First-principles data

amorphous InGaZnO$_4$ quenched at 270 K/ps, Ga atom (neighbours O at 1.80, 1.81, 1.87 and 1.88 Å; nearest metal Zn at 2.91 Å; 2.34 Å from the defect) at interstitial H (charge +1; as a hydroxyl; nearest metals Ga at 2.3 Å, Ga at 2.7 Å, Zn at 2.7 Å, In at 2.8 Å and Zn at 3.0 Å) by LAK on r2SCAN geometries (remark: such values missed their lab check; a learned potential made the glass) → C_Q (e²qQ/h) of ⁷¹Ga -10.3 MHz, quadrupolar asymmetry 0.52